{"formula": "wurtzite Al₀.₆₇Sc₀.₃₃N(0001) capacitor with short-circuited Pt(111) electrodes", "case": "8 cation planes thick, ordered alloy with zigzag chains of the rarer cation, fcc Pt strained to fit the film, abrupt single-domain model, polarized from bottom to top, with one N vacancy in the outermost layer at the top interface, one per 55 Å², neutral cell", "xc": "PBEsol with a finer k-mesh on r2SCAN+rVV10 geometries", "remark": "not checked against measurements", "vacancy formation energy E_f (N₂ reference at 0 K, no correction) [eV]": 1.83}